[optB88-vdW] SrCaRu₂P₂ (Imma, no. 74) (remark: doubtful: the cell and its end members may not have kept one structure): mixing enthalpy with respect to P4/nmm SrRuP and P4/nmm CaRuP = 13.66 meV atom⁻¹
[PBEsol] Sr₃CaRu₄P₄ (I4mm, no. 107) (remark: doubtful: the cell and its end members may not have kept one structure): mixing enthalpy with respect to P4/nmm SrRuP and P4/nmm CaRuP = 3.139 meV atom⁻¹